According to ωB97X-D3(BJ), gaseous SbCl3(PMe3)⁻ (doublet, anion of: trichloro(trimethylphosphine)antimony) has a Hirshfeld charge on the Sb atom of 0.17 e, a least positive Hirshfeld charge on one Cl atom of -0.53 e, a most positive Hirshfeld charge on one Cl atom of -0.39 e, a Hirshfeld charge on the trimethylphosphine ligand of 0.17 e, a Hirshfeld spin population on the Sb atom of 0.71 and a lowest Hirshfeld spin population on one Cl atom of 0.04.